Simulation summary

C1 O5 Sc6 [C2/m] | DFT-r2SCAN | plasma energy: 5.08 eV | rms Fermi velocity ⟨v_F²⟩^(1/2): 6.06 ×10⁵ m/s | ρ0 × λ: 12.0 ×10⁻¹⁶ Ω m² | smallest intraband plasma frequency: 4.92 eV | plasma frequency along the direction where it is highest: 5.22 eV | ρ0λ along the best axis: 11.6 ×10⁻¹⁶ Ω m²
Hf3NiGa2Al3 [P-62m] | DFT-r2SCAN | magnitude of the Ni quadrupole coupling constant: 7.31 MHz | Ni NQR frequency ν_NQR (highest line): 3.66 MHz | EFG Vzz (Ga): -4.85 ×10²¹ V/m² | EFG asymmetry parameter η at the Ga site: 0.00 | magnitude of the Ga quadrupole coupling constant: 20.1 MHz | Ga NQR frequency ν_NQR (highest line): 10.0 MHz
Ga1 P1 [P4_2/mnm] | DFT-r2SCAN | EFG Vzz (Ga): 2.89 ×10²¹ V/m² | EFG asymmetry parameter η at the Ga site: 0.23 | magnitude of the Ga quadrupole coupling constant: 11.9 MHz | Ga NQR frequency ν_NQR (highest line): 6.02 MHz | EFG Vzz (P): 0.102 ×10²¹ V/m² | EFG asymmetry parameter η at the P site: 0.06
As1 Ca2 Rh4 Sb3 [P-4m2] | DFT-r2SCAN | mean Bader atomic volume of calcium: 14.3 Å³ | mean Bader atomic volume of rhodium: 21.6 Å³ | mean Bader atomic volume of antimony: 23.4 Å³ | mean Bader atomic volume of arsenic: 20.0 Å³
B1 Ir4 Mg8 [Fd-3m] | DFT-r2SCAN | orbital-resolved DOS at EF for Ir 5d (eV⁻¹ per Ir atom): 0.38 | orbital-resolved DOS at EF for B 2p (eV⁻¹ per B atom): 0.46
Ca1 Mn4 O8 [R-3m] | r2SCAN+U | small-sphere absorption in water over the 400–700 nm range: 2.4 μm²/μm³ | small-sphere absorption in water over the 700–1350 nm range: 2.2 μm²/μm³
Ag1 Co1 H6 Li2 [P-3m1] | r2SCAN shifted to the HSE06 gap | refractive index at 589 nm (E ⊥ c): 2.03 | index of refraction along c at a wavelength of 589 nm: 2.30
Cr2 Mn1 N1 Ru1 [Amm2] | DFT-r2SCAN | EFG Vzz (Cr): -4.98 ×10²¹ V/m² | EFG asymmetry parameter η at the Cr site: 0.12 | magnitude of the Cr quadrupole coupling constant: 18.1 MHz | Cr NQR frequency ν_NQR (highest line): 9.06 MHz | EFG Vzz (Mn): -3.85 ×10²¹ V/m² | EFG asymmetry parameter η at the Mn site: 0.18
Mg3 N6 Ta1 Ti2 [C2/m] | DFT-r2SCAN | G-modulus: 168 GPa | elastic modulus: 403 GPa | negative ratio of transverse to axial strain: 0.20 | density: 6.00 g cm⁻³ | bulk modulus (K): 220 GPa | universal anisotropy index A^U: 0.21
Ni1 Sb2 Sm1 [P4/nmm] | DFT-r2SCAN | closest Ni–Sb contact distance: 2.53 angstrom | closest Sb–Sb contact distance: 3.09 angstrom | closest Sm–Ni contact distance: 3.19 angstrom
Na2BiAcF8 [Pmmm] | r2SCAN shifted to the HSE06 gap + spin-orbit coupling | static index of refraction (electronic only): 1.59 | electronic dielectric constant: 2.51 | index of refraction n for 589 nm light: 1.60 | optical anisotropy Δn in the long-wavelength limit: 0.023 | refractive-index anisotropy at 589 nm: 0.025 | Abbe number: 44
Cu1 Sn4 [I4/mmm] | DFT-r2SCAN | EFG Vzz (Cu): -0.23 ×10²¹ V/m² | EFG asymmetry parameter η at the Cu site: 0.00 | magnitude of the Cu quadrupole coupling constant: 1.23 MHz | Cu NQR frequency ν_NQR (highest line): 0.615 MHz | EFG Vzz (Sn): 2.82 ×10²¹ V/m² | EFG asymmetry parameter η at the Sn site: 0.82